1. B₂AsP(211) surface [I-42d, No. 122]: r2SCAN (remark: may be polar) surface energy σ 1.86 J/m²
2. PbTe₃(110) surface [P4/mmm, No. 123]: r²SCAN+rVV10 surface energy σ 0.33 J/m²
3. BiInLaSb(11-1) surface [C2/m, No. 12]: r²SCAN+rVV10 (remark: perhaps lowered by a distortion) surface energy σ 0.73 J/m²
4. ReB(21-30) surface [P-6m2, No. 187]: PBEsol surface energy σ 3.79 J/m²